r2SCAN run on Mn4Co5Ga (R-3m), (01-12) surface finished: E_surf = 2.34 J m-2
r2SCAN run on O₆PaV₃ (R3, no. 146) finished: bulk modulus K = 167 GPa